Q: What does LDA give for Ta2CoCu [I4/mmm]?
A: The average DOS within approximately ±0.2 eV of the Fermi level is 0.865 states/eV per atom.

Q: What does BEEF-vdW give for NiSeO [P213]?
A: The E_f is -0.35 eV/atom.

Q: What does WC give for MgAl2Te4 [I422] (at 4 GPa)?
A: The calculated bandgap energy is 0.00 eV.

Task: estimate the HSE06 result for Pb3SnS4 [C2/c] (-1.5% uniaxial strain along [001]) (remark: doubtful: the cell may not be fully relaxed).
Answer: shortest Sn–X distance (X in the first shell) 2.883 Å and distance from Sn to its farthest first-shell neighbor 2.968 Å

In the lab, unstrained V3Al (A15, Pm-3n) shows a band gap of 0 eV (a metal, no gap).
Q: What does MS2 give for V3Al [Pm-3n] (+0.5% biaxial strain in the (001) plane)?
A: The calculated bandgap energy is 0.00 eV.

Task: estimate the MACE-MPA-0 (machine-learned potential) result for Ga4B3As7 [R3].
Answer: C44 35.64 GPa, νH 0.280, empirically predicted hardness HV 5.952 GPa, aggregate compressional wave velocity VP 4.977 km/s, polycrystalline transverse sound velocity 2.750 km/s and ΘD (elastic) 341.8 K

Task: estimate the PBEsol result for Nb3WMo3 [Fmm2] (-0.75% uniaxial strain along [010]).
Answer: calculated bandgap energy 0.00 eV

Task: estimate the LDA result for PbSi5Ge6 [P3m1] (at 1 GPa).
Answer: average DOS within approximately ±0.4 eV of the Fermi level 0.167 states/eV per atom